Q: What does PBEsol give for a neutral Si vacancy (site 4 of 5) in SnSi5C2Ge4 [P1] (24-atom cell, from the pure elements) (remark: doubtful: it relaxed to a cell whose proportions differ from the given one's by over 8%)?
A: The formation energy is -0.7 eV.

Q: What does r2SCAN give for a neutral indium vacancy defect (site 3 of 3) in In<sub>5</sub>GaSb<sub>6</sub> [P2, monoclinic] (24-atom cell, from the pure elements)?
A: The formation energy is 2.7 eV.

Q: What does PBEsol give for the (100) face of KRh<sub>2</sub>P<sub>2</sub> [I4/mmm, tetragonal] (5.8 Å film)?
A: The work function is 4.2 eV.

Q: What does r2SCAN give for the (100) face of ordered Hg<sub>0.4</sub>Zn<sub>0.6</sub>S [Imm2, orthorhombic] (5.9 Å film)?
A: The electron affinity is 4.1 eV.